FeSi64 (P-43m), (110) surface, ending in 16 Si over FeSi16, from the bulk band edges
functional: hybrid DFT (HSE06)
E_vac − E_CBM: 4.44 eV

(100) orthorhombic Ca3Mn2O7 surface (Cmc2_1), O termination above Ca, from the bulk band edges
functional: r2SCAN+U
E_vac − E_CBM: 2.80 eV

(101) orthorhombic GeMgSr surface (Pnma), SrGe termination above Sr, from the bulk band edges
functional: DFT (r2SCAN)
E_vac − E_CBM: 2.23 eV

(100) wurtzite-derived N2TiZn surface, N2TiZn termination above N2TiZn, from the bulk band edges
functional: hybrid DFT (HSE06)
E_vac − E_CBM: 1.71 eV

(0001) corundum-type In2O3 surface (R-3c), In termination above 3 O, from the bulk band edges
functional: DFT (r2SCAN)
E_vac − E_CBM: 4.86 eV
lab value: In2O3 (Ia-3): electron affinity 4.5 eV

(100) orthorhombic O7SeTe2 surface (Pmn2_1), O (out of TeO) termination above Te (out of TeO), O, SeO3, O, TeO, TeO and O, from the bulk band edges
functional: hybrid DFT (HSE06)
E_vac − E_CBM: 3.09 eV

InMoO4 (Cmmm), (010) surface, ending in O over InMoO2, from the bulk band edges
functional: hybrid DFT (HSE06)
E_vac − E_CBM: 4.50 eV

(0001) trigonal Ba3NiO9Ta2 surface (P-3m1), half a layer of Ni termination above Ba, from the bulk band edges
functional: hybrid DFT (HSE06)
E_vac − E_CBM: 0.32 eV

(10-11) rhombohedral BaSeSrTe surface (R3m), half a layer of Te termination above Ba, from the bulk band edges
functional: r2SCAN+rVV10
E_vac − E_CBM: 2.96 eV

(100) triclinic S2Se surface (P1), S termination above S and S, from the bulk band edges
functional: r2SCAN+rVV10
E_vac − E_CBM: 4.06 eV

C4H6HgN8 (I41/a), (001) surface, ending in half a plane of Hg over N, 2 N (out of N2H), CN, H (out of N2H), H, H, C, half a plane of Hg and N, from the bulk band edges
functional: hybrid DFT (HSE06)
E_vac − E_CBM: 2.76 eV

(010) orthorhombic PbS surface (Cmcm), Pb termination above S, from the bulk band edges
functional: hybrid DFT (HSE06)
E_vac − E_CBM: 3.02 eV
lab value: PbS (Fm-3m): electron affinity 4.6 eV (300 K)

IrF3 (R-3c), (10-10) surface, ending in IrF3 over IrF3, from the bulk band edges
functional: DFT (r2SCAN)
E_vac − E_CBM: 4.78 eV

CsAu3Se2 (P-3m1), (0001) surface, ending in half a plane of Cs over Se, from the bulk band edges
functional: hybrid DFT (HSE06)
E_vac − E_CBM: 1.87 eV

(001) monoclinic AsF4KO surface (P2_1/c), 2 F termination above KF, from the bulk band edges
functional: DFT (r2SCAN)
E_vac − E_CBM: 2.60 eV

(001) orthorhombic AsGaO4 surface (C222_1), half a layer of Ga termination above O, from the bulk band edges
functional: hybrid DFT (HSE06)
E_vac − E_CBM: 4.38 eV

(001) monoclinic BiSbTe3 surface (P2/m), 2 Te termination above BiSb, from the bulk band edges
functional: hybrid DFT (HSE06)
E_vac − E_CBM: 4.37 eV

SrP2O6 (P21/c), (010) surface, ending in O over PO, O, O and P, from the bulk band edges
functional: hybrid DFT (HSE06)
E_vac − E_CBM: 3.74 eV

(31-1) monoclinic F2O4Pb2S surface (C2/c), O (out of PbOF) termination above PbF (out of PbOF) and S, from the bulk band edges
functional: DFT (r2SCAN)
E_vac − E_CBM: 2.12 eV

(110) tetragonal Cd2P4SiSn surface (I-4), CdSiP2 termination above P, from the bulk band edges
functional: DFT (r2SCAN)
E_vac − E_CBM: 4.07 eV

(110) orthorhombic Mg3N4W surface (Pmn2_1), Mg termination above N and Mg, from the bulk band edges
functional: hybrid DFT (HSE06)
E_vac − E_CBM: 0.56 eV

(101) tetragonal MgNi2O4 surface (I4_1/a), 2 O termination above 3 Ni, from the bulk band edges
functional: DFT (r2SCAN)
E_vac − E_CBM: 6.70 eV

La2NiScO6 (P21/c), (10-1) surface, ending in O over O and O, from the bulk band edges
functional: r2SCAN+U
E_vac − E_CBM: 4.70 eV

(110) sulvanite-type Cu3S4Ta surface (P-43m), half a layer of Cu2S2 termination above CuTaS2, from the bulk band edges
functional: hybrid DFT (HSE06)
E_vac − E_CBM: 2.57 eV